{"formula": "hexagonal BiSF", "sg": "P63mc, no. 186", "xc": "PET-MAD-S 1.6 (machine-learned potential)", "energy of formation [eV per atom]": -1.4}
{"formula": "GaAlSb2", "sg": "I-42d", "xc": "r²SCAN", "energy of formation [eV per atom]": -0.2}